Simulation summary

Compound & Space group & Case & Method & Remark & Cell volume per atom [Å³ per atom] \\
\hline
Nb3Ti2N5 & P-6m2 & - & MACE-MPA-0 (machine-learned potential) & - & 10.5 \\
AlGaNP & P3m1 & - & PBEsol & - & 15.4 \\
ordered Zr0.5Hf0.5O2 & I-4m2 & - & LDA & - & 13.8 \\
Hf2N2S & P-3m1 & - & PET-OMAD-S+D3(BJ) (machine-learned potential) & - & 13.6 \\
Al4NiCoIr2 & P4/mmm & - & PBEsol & - & 12.6 \\
ZrCoO3 & R3c & - & PBE & doubtful & 11.7 \\
ordered Sc0.5Ga0.5N & P3m1 & - & PBE & - & 13.2 \\
LiInO & P4/mmm & under biaxial strain of +1.5% in the (001) plane & MACE-MPA-0 (machine-learned potential) & - & 14.0 \\
WSeS & P-3m1 & - & r2SCAN+D3(BJ) & - & 19.2 \\
VHfO4 & P-421m & under biaxial strain of +2% in the (001) plane & PBEsol & - & 11.4 \\
Sn3TiS6Se2 & Cm & under biaxial strain of +1.2% in the (001) plane & PET-MAD-S 1.6+D3(BJ) (machine-learned potential) & - & 23.5 \\
PbSiC2 & P3m1 & P3m1 configuration, 38% heteroatomic pairs & PET-OMat-S (machine-learned potential) & - & 14.4 \\
ZnPbSe2 & P3m1 & - & PBE & - & 30.8 \\
VW4N5 & P-6m2 & -1.5% biaxial strain in the (0001) plane & PET-OMAD-S (machine-learned potential) & - & 9.6 \\
InGaSeTe & R3m & - & PBE+D3(BJ) & - & 29.6 \\
TiSnBa2O6 & P4/mmm & - & PET-MAD-S 1.6+D3(BJ) (machine-learned potential) & - & 13.3 \\
ordered In0.5Ga0.5S0.5Se0.5 & P3m1 & under biaxial strain of +2.4% in the (0001) plane & PBE+D3(BJ) & - & 26.2 \\
ordered In0.6Ga0.2Al0.2Sb & Cm & under biaxial strain of +1.5% in the (100) plane & PET-OMat-S+D3(BJ) (machine-learned potential) & - & 33.1 \\
GeSi2 & Imm2 & external pressure of 2 GPa & PET-OMAD-S (machine-learned potential) & - & 20.3 \\
GaZn2Si & Fm-3m & external pressure of 12 GPa & LDA & - & 13.8 \\
NiPd2Si6 & I4/mmm & - & PET-OMat-S (machine-learned potential) & - & 15.3 \\
Cd2MgSe3 & P21 & ε_[010] = -0.5%, uniaxial & r2SCAN & - & 27.9 \\
Co6Cr2SrP5 & Pmmn & - & PBE & - & 12.8 \\
Bi2Sc2As3I3 & C2/m & - & PBE+D3(BJ) & - & 29.0 \\
ordered Ge0.5Sn0.5Se0.5Te0.5 & P-6m2 & - & r2SCAN+rVV10 & - & 34.3 \\
SnTi2Ba3O9 & Cmmm & - & WC & - & 13.1 \\
In5P3As2 & R3m & +2.4% biaxial strain in the (0001) plane & PET-OMat-S (machine-learned potential) & - & 28.7 \\
Ti3AlC2 & P63/mmc & -0.75% biaxial strain in the (0001) plane & PBEsol & - & 12.3 \\
SnCdAgMg & F-43m & - & revPBE+D3(BJ) & - & 20.7 \\
InCuAu2 & P3m1 & - & PBEsol & - & 17.0 \\
BiSb3Se6 & R3m & under biaxial strain of -4.5% in the (0001) plane & PET-OMat-S+D3(BJ) (machine-learned potential) & - & 26.0 \\
zinc-blende MgSe & F-43m & - & LDA & - & 25.9 \\